CaCo2Si2 [I4/mmm], (100) surface, 5.8 Å film | HSEsol (remark: doubtful: it includes the strain energy of another functional's geometry) | surface energy σ 2.20 J/m^2